Calculated properties

- amorphous In-Ga-Zn oxide (In:Ga:Zn = 5:1:6), In atom (bonded to 5 O; 2.82 Å from the defect) at interstitial H (charge +1; as a hydroxyl; nearest metals In at 2.6 Å, In at 2.6 Å, In at 2.7 Å, In at 2.8 Å and Zn at 3.5 Å): r2SCAN (remark: such values missed their lab check, which had only other elements; a learned potential made the glass; includes a lasting rearrangement of the glass) ¹¹⁵In C_Q 196 MHz, η (EFG) 0.40